Simulation summary

Q: What does r2SCAN+D4 give for AlB4N5 (space group R3m, rhombohedral)?
A: The electron effective mass is 0.50 mₑ.

Task: estimate the DFT (PBEsol) result for MgZnHgTe3 (magnesium zinc mercury telluride) (space group C2221, orthorhombic).
Answer: electron effective mass 0.08 mₑ

Q: What does DFT (PBE) give for hafnium titanate (space group P21212, orthorhombic) (biaxially strained by -3% in the (001) plane, cell otherwise fixed) (remark: doubtful)?
A: The electron effective mass is 4.75 mₑ.

Task: estimate the AM05 result for ZnSiN2 (space group P3m1).
Answer: electron effective mass 0.25 mₑ

Task: estimate the GFN1-xTB (tight binding) result for GeSi4C5 (space group R3m).
Answer: electron effective mass 0.58 mₑ

Q: What does GFN1-xTB (tight binding) give for 21R-SiC (space group R3m) (+4.5% uniaxial strain along [1-100])?
A: The electron effective mass is 0.58 mₑ.
Measurements on unstrained SiC (α, wurtzite, P63mc) find an electron mass of 0.6 m_e.

Q: What does r2SCAN meta-GGA give for Zn6SeTe5 (space group P3m1, trigonal) (ε_[1-100] = +2%, uniaxial)?
A: The electron effective mass is 0.17 mₑ.

Task: estimate the r2SCAN+rVV10 result for orthorhombic MgGeN2 (space group Pna21) (-3% biaxial strain in the (001) plane).
Answer: electron effective mass 0.28 mₑ

Q: What does r2SCAN+rVV10 give for arsenic telluride (space group C2/m, monoclinic) (remark: doubtful)?
A: The electron effective mass is 0.15 mₑ.
Measurements on it find an electron mass of 0.36 m_e (300 K).

Task: estimate the vdW-DF-cx result for BaH2GeO4 (space group I-42d, tetragonal).
Answer: electron effective mass 0.42 mₑ

Q: What does GLLB-SC give for an isolated sheet of MoSeTe?
A: The electron effective mass is 0.59 mₑ.

Q: What does DFT-LDA give for PbBi2SnO6 (lead bismuth tin oxide) (space group R3, rhombohedral) (remark: doubtful)?
A: The electron effective mass is 0.82 mₑ.

Task: estimate the DFT (PBE) result for CdZnSi2O6 (space group R3, rhombohedral).
Answer: electron effective mass 0.32 mₑ

Q: What does r2SCAN meta-GGA give for In6AlAs7 (space group Cm)?
A: The electron effective mass is 0.03 mₑ.

Task: estimate the DFT (PBEsol) result for In2B3Al3N8 (space group Pm, monoclinic).
Answer: electron effective mass 0.37 mₑ

Q: What does optB86b-vdW give for HfZr2O6 (space group P-3m1) (at 2 GPa)?
A: The electron effective mass is 0.90 mₑ.